formula; symmetry; case; functional; result
Li3Ag2AuF6; C2/m; -; HISS+SOC; Debye characteristic temperature from elastic data 240.7 K
Fe5NiGa2; I4/mmm, tetragonal; -2% biaxial strain in the (100) plane; r2SCAN; "unit-cell edge length c 7.390 angstrom; mass density 8.517 g/cm³; mean nearest-neighbor separation 2.470 angstrom; shortest center-to-vertex distance in the Ni coordination polyhedron 2.470 angstrom; distance from Ni to its farthest first-shell neighbor 2.562 angstrom; out-of-plane strain ε⊥ for the (100) orientation 1.173 %"